DFT results

Formula, System, Method, Remark, Result
uncovered (111) face of CoSi2 with a terminal silicon–cobalt–silicon trilayer, "surface Si atom (bonded to H, 3 Co and 3 Si, and to Si of the adsorbate; 0.1 Å below the adsorbate-free surface's top heavy atom) beside reacted SiH2Cl2 (split into ClH2Si (on Co and Si) and Cl (on Co and Si)), coverage = 0.91/nm2", RPBE ΔSCF on r2SCAN+rVV10 geometries, "its lab check passed, but had no case like this; other products may be lower", "core-level Si 2p3/2 binding energy (from the Fermi level, calibrated to one measured line) 99.51 eV; core-level Si 2p3/2 binding-energy shift (relative to the substrate's own line) 0.02 eV"
(101)-oriented α-cristobalite SiO2 with a single-silanol surface concentration of 4.9 × 10¹⁴ cm⁻², "Si atom (in C3H11HfO3Si; bonded to O and 3 C) of the adsorbed product of the step Hf-O-H* + SiMe3(NMe2) → Hf-O-SiMe3* + HNMe2 (earlier: HfCl4 binds at O-H and loses Cl as HCl, then H2O replaces the grafted group's Cl with OH, releasing HCl (three times)), coverage = 0.61/nm2", PBEsol ΔSCF on r2SCAN+rVV10 geometries, "its lab check passed, but had no case like this; the product may have lower forms", "core-level Si 2p3/2 binding energy (from the vacuum level of the adsorbate-free surface, calibrated to one measured line) 106.09 eV; core-level Si 2p3/2 binding-energy shift (relative to the substrate's own line) -2.31 eV"
"clean (010) face of orthorhombic NiSi (Pnma, shortest axis b)", "surface Si atom (bonded to 4 Ni and Si, and to I of the adsorbate; 0.1 Å above the adsorbate-free surface's top heavy atom) beside reacted HI (split into I (on Si) and H (on Si)), coverage = 0.89/nm2", r2SCAN ΔSCF on r2SCAN+rVV10 geometries, "its lab check passed, but had no case like this; the thin slab distorts; the surface is metastable, as it has a lower form; other products may be lower", "core-level Si 2p3/2 binding energy (from the Fermi level, calibrated to one measured line) 99.64 eV; core-level Si 2p3/2 binding-energy shift (relative to the substrate's own line) 0.07 eV; initial-state part of the Si 2p3/2 shift (relative to the substrate's own line) 0.06 eV; final-state (screening) part of the Si 2p3/2 shift (relative to the substrate's own line) 0.01 eV"
p(2×2) asymmetric-dimer reconstruction of clean Si(100), "surface Si atom (bonded to 4 Si, and to Zr of the adsorbate; 1.5 Å below the adsorbate-free surface's top heavy atom) beside reacted ZrCl4 (split into Cl2Zr (on Si) and 2 × Cl (on Si)), coverage = 0.85/nm2", r2SCAN ΔSCF on r2SCAN+rVV10 geometries, "its lab check passed, but had no case like this; other products may be lower", "core-level Si 2p3/2 binding energy (from the vacuum level of the adsorbate-free surface, calibrated to one measured line) 104.27 eV; core-level Si 2p3/2 binding-energy shift (relative to the substrate's own line) 0.02 eV; initial-state part of the Si 2p3/2 shift (relative to the substrate's own line) 0.04 eV; final-state (screening) part of the Si 2p3/2 shift (relative to the substrate's own line) -0.02 eV"